Compound	Symmetry	Case	Theory	Remark	Result
RbScO2	P63/mmc	uniaxial strain ε = -2% along [1-100]	DFT-PBEsol	without LO-TO splitting	highest Γ-point phonon frequency 593 1/cm
Tl2Ga2S2TeSe	Pm	-	DFT-HSE06	-	computed lowest direct bandgap 1.383 eV
LaGaIn2O6	R-3	-	SevenNet-l3i5 (machine-learned potential)	-	C44 38.86 GPa; νH 0.310; longitudinal wave velocity of the polycrystalline aggregate 5.558 km/s; polycrystalline shear wave velocity 2.919 km/s; θD^el 395.8 K
MgCdGe2P3As	P1	-	SevenNet-l3i5+D3(BJ) (machine-learned potential)	-	bulk modulus K 68 GPa
Pd5InSb	P4/mmm	-	DFT-HSE06	-	N(E) within ~0.2 eV of EF 0.139 states/eV per atom
HfVCS	P-6m2	-	HISS	-	N(E) within ~0.2 eV of EF 0.284 states/eV per atom
TaTiNb4Si4	P4/m	-	DFT-r2SCAN	without LO-TO splitting	highest Γ-point phonon frequency 485 1/cm
KPdO6Br	P312	-	PBEsol+DMFT	-	maximum dynamically screened moment of a d shell in the paramagnetic state 0.026 μ_B; maximum short-time (τ = 0) d-shell moment 1.121 μ_B
Zr2Ta2SiGe	Imma	under biaxial strain of +1% in the (001) plane	DFT (LDA)	-	N(E) within ~0.4 eV of EF 0.457 states/eV per atom
Ti3NbC3N	Amm2	-	DFT-r2SCAN	-	electrical resistivity at 300 K 18.3 μΩ-cm
Zn6InSn	P-6m2	-	MACE-MPA-0 (machine-learned potential)	doubtful: the cell is unstable against strain in DFT	C11 67.46 GPa; C12 66.29 GPa; C13 42.87 GPa; C33 46.68 GPa; C44 -6.46 GPa
AgTlSTe	I212121	-	DFT-PBEsol	-	E_f -0.09 eV atom⁻¹
Cu2HgSiSTeSe2	Cm	-	DFT-HSE06	-	mh* (harmonic average over directions) 0.253 m_e; E_mix (ref. Cu2HgSiSSe3 and Cu2HgSiSTe3, both Cm) 5.555 meV/atom
Cu2AgB	R3m	-	DFT-HSE06	doubtful: it includes the strain energy of another functional's geometry	E_f 0.50 eV atom⁻¹
Re2CoSn3	Cmmm	fixed Mn2CoSn3 cell	PBEsol+SOC	doubtful: the result may owe much to the strain of another method's geometry	net magnetic moment μ 0.15 μB per atom
Ta3B4	Immm	-	vdW-DF-cx	-	E_f -0.81 eV atom⁻¹
CaCu2SiS4	I-42m	-	DFT-HSE06	-	computed band-gap energy 3.06 eV
CuIn3As2S2	P-4m2	-	DFT-PBEsol	-	bulk modulus K 64 GPa
Ag3Au3O4	R-3m	-	SCAN+rVV10	-	atomic volume 15.9 Å³/atom
PtCu3	Pm-3m	at 3 GPa	DFT-HSE06	-	atomic volume 12.6 Å³/atom
LaBiO4	I41/a	-	DFT-r2SCAN	-	E_f -2.15 eV atom⁻¹
Cu2MoBr6	R-3	+2.4% biaxial strain in (0001), no Poisson relaxation	rVV10	-	computed band-gap energy 0.00 eV
CsRb3Br3I	Amm2	-	AM05	doubtful	mh* (harmonic average over directions) 1.868 m_e
Ag2Al5	C2/m	-	DFT-r2SCAN	-	electron-phonon coupling parameter 0.481; electronic MFP λe (T = 300 K) 11.79 nm